Formula; Space group; Theory; G [GPa]; Young's modulus of elasticity [GPa]
Be2Ga2O5; Ima2; GGA-PBEsol; 77; 201